Calculated properties

bare TiN(100) versus amorphous SiO₂ with 4.1 OH per nm², initial uptake of bis(cyclopentadienyl)dihydridomolybdenum after the inhibitor butanethiol (100 Pa; a full layer wherever it stays), precursor gas at 10 Pa by transition-state theory on rev-vdW-DF2//r²SCAN+rVV10 (no better than guessing on published processes) (remark: this method missed its lab check on sticking probabilities; first steps on ideal surfaces, not a film's selectivity; one patch of a glass that a learned potential made; the limits are for a further step that takes 1 s or no time; the slab has a lower form; this approach missed its lab check on selectivity; uptake on SiO2 may be too high; uptake on TiN(100) is rough) → lower bound on log10 of the TiN(100):SiO₂ uptake-rate ratio at 150 °C -92.5, lower bound on log10 of the TiN(100):SiO₂ uptake-rate ratio at 250 °C -74.9, lower bound on log10 of the TiN(100):SiO₂ uptake-rate ratio at 350 °C -60.9, log10(r_TiN(100)/r_SiO₂) upper bound (150 °C) -49.4, log10(r_TiN(100)/r_SiO₂) upper bound (250 °C) -40.0, log10(r_TiN(100)/r_SiO₂) upper bound (350 °C) -33.7